formula, case, method, remark, mean Born effective charge of Gd [e], mean Born effective charge of Hf [e], mean Born effective charge of Zr [e], mean Born effective charge of O [e]
polar orthorhombic (Pca21) Hf0.5Zr0.5O2 with Gd on 12.5% of the cation sites and compensating vacancies on 3.12% of the O sites, "(111) film at +2% biaxial strain, one quasi-random Hf14Zr14Gd4O62 cell", r2SCAN+rVV10, the polar phase is strongly distorted, 4.01, 5.18, 5.28, -2.62